{"formula": "β-ZrF4(100)", "case": "reaction Zr(OH)3* + F* → Zr vacancy + ZrF(OH)3(g) at a top Zr atom (originally bonded to 6 F), 1.54 nm² cell", "xc": "rev-vdW-DF2//r2SCAN+rVV10", "remark": "not checked against measurements", "desorption energy of the etch product [eV]": 3.29}
{"formula": "α-AlF3(01-12) at its sixfold-coordinated site", "case": "reaction Al(SCH3)3* → Al vacancy + Al(SCH3)3(g) at a top Al atom (originally bonded to 6 F), cell area 1.92 nm²", "xc": "HSE06-D3(BJ)//r2SCAN+rVV10", "remark": "not checked against measurements; a state may be metastable", "desorption energy of the etch product [eV]": 4.40}